Compound & Symmetry & Theory & Result \\
\hline
Ga2BaGeO6 & C2/c & r²SCAN & electron band mass 0.39 m_e \\
Sc2HfTaC4 & P2/m & r²SCAN & interband contribution to ε_2 at 0.5 eV 38; interband contribution to ε_2 at 0.75 eV 38; interband contribution to ε_2 at 1 eV 25; interband contribution to ε_2 at 1.25 eV 17; interband contribution to ε_2 at 1.5 eV 14; interband contribution to ε_2 at 2 eV 11 \\